Crystal	Space group	Functional	Remark	Result
orthorhombic CrMnAs2	Pmn21	MACE-MPA-0 (machine-learned potential)	-	arithmetic mean of the Voigt and Reuss shear moduli 66.34 GPa; Young's modulus (Voigt–Reuss–Hill average) 147.6 GPa; polycrystalline Poisson's ratio ν (Hill average) 0.112; longitudinal wave velocity of the polycrystalline aggregate 4.641 km/s; isotropic aggregate V_S 3.068 km/s; Debye temperature (elastic) 404.2 K
hexagonal UPd2Sn3	P6/mmm	PET-OMat-S (machine-learned potential)	not the ground state	arithmetic mean of the Voigt and Reuss shear moduli 21.74 GPa; Young's modulus (Voigt–Reuss–Hill average) 59.88 GPa; elastic constant C11 107.1 GPa; elastic constant C12 62.97 GPa; elastic constant C13 62.10 GPa; elastic constant C33 148.5 GPa
Ta6CrMo5	Immm	MACE-MPA-0 (machine-learned potential)	-	arithmetic mean of the Voigt and Reuss shear moduli 85.03 GPa; Young's modulus (Voigt–Reuss–Hill average) 231.3 GPa; polycrystalline Poisson's ratio ν (Hill average) 0.360; longitudinal wave velocity of the polycrystalline aggregate 5.370 km/s; isotropic aggregate V_S 2.512 km/s; Debye temperature (elastic) 330.0 K
Zn2Cd2S2SeTe	Ama2	Stillinger-Weber (force field)	-	arithmetic mean of the Voigt and Reuss shear moduli 33.24 GPa; Young's modulus (Voigt–Reuss–Hill average) 85.70 GPa; largest normal-mode wavenumber at the simulation cell's Brillouin-zone center 417.6 cm^-1; total energy with respect to the C2-ordered phase 10.57 meV atom⁻¹; polycrystalline Poisson's ratio ν (Hill average) 0.289; longitudinal wave velocity of the polycrystalline aggregate 4.653 km/s
Cd4HgSe5	I4/mmm	PET-OMat-S (machine-learned potential)	-	arithmetic mean of the Voigt and Reuss shear moduli 26.71 GPa; Young's modulus (Voigt–Reuss–Hill average) 69.46 GPa; elastic constant C11 94.88 GPa; elastic constant C12 44.75 GPa; elastic constant C13 38.04 GPa; elastic constant C33 91.43 GPa
A15 Nb3Au	-	HSEsol	doubtful: the k-mesh, or the interpolation on it, may be too coarse	arithmetic mean of the Voigt and Reuss shear moduli 54.14 GPa; Young's modulus (Voigt–Reuss–Hill average) 149.4 GPa; elastic constant C11 355.2 GPa; elastic constant C12 132.6 GPa; elastic constant C44 31.88 GPa
trigonal MgHg3SSe3	P3m1	SG4	-	arithmetic mean of the Voigt and Reuss shear moduli 13.42 GPa; Young's modulus (Voigt–Reuss–Hill average) 37.01 GPa; elastic constant C11 70.96 GPa; elastic constant C12 45.62 GPa; elastic constant C13 36.98 GPa; elastic constant C33 78.51 GPa
tetragonal La6Sn3N2	I4/mmm	MACE-MPA-0 (machine-learned potential)	-	arithmetic mean of the Voigt and Reuss shear moduli 19.31 GPa; Young's modulus (Voigt–Reuss–Hill average) 50.62 GPa; elastic constant C11 68.33 GPa; elastic constant C12 48.65 GPa; elastic constant C13 25.10 GPa; elastic constant C33 70.21 GPa